DFT results

According to HSE, the aluminum-vacancy pair (Al_Si–Vac_C) in 4H-carborundum (space group P63mc) (4H polytype, charge 0, spin 1/2, on the hexagonal site of C and the quasi-cubic site of Si, about Cs symmetry, nucleus: Si with 4 C at 1.88 Å, 3.01 Å from the atom with the most spin) has a Voronoi spin population of the atom of 0.021 electrons, a l = 0 projected spin population in the atom's PAW sphere of 0.003 electrons, a p-projected spin magnetization within the atom's PAW sphere of 0.006 electrons and a d-orbital spin population in the atom's PAW sphere of 0.004 electrons.
According to PBEsol on HSE06 geometries, an arsenic dopant on an oxygen site (As_O) in monoclinic hafnium(IV) oxide (charge +2, spin 1/2, on the O site with 3 Hf at a mean 2.08 Å, about C1 symmetry, nucleus: Hf with 6 O at 2.04 to 2.19 Å and 1 As at 2.56 Å, 2.56 Å from the atom with the most spin) (remark: this charge is never the stable one) has a Voronoi spin population of the atom of 0.055 electrons.
At the DD-PBE0 on HSE06 geometries level, the gold-fluorine pair (Au_Si–F_i) in elemental silicon-I (charge -1, spin 1/2, about Cs symmetry, nucleus: F with 1 Si at 1.63 Å, part of the defect, 2.67 Å from the atom with the most spin) (remark: sensitive to the k-mesh) shows a Voronoi spin population of the atom of 0.013 electrons.
At the DD-PBE0 on HSE06 geometries level, a vacancy of Ge in zinc-blende SiGe (space group F-43m) (an ordered alloy, charge -3, spin 1/2, about C2v symmetry, nucleus: Ge with 4 Si at 2.41 to 2.56 Å, 2.56 Å from the atom with the most spin, mean of 2 alike) (remark: a lower, rearranged state exists; the state is in doubt) shows a Voronoi spin population of the atom of 0.072 electrons.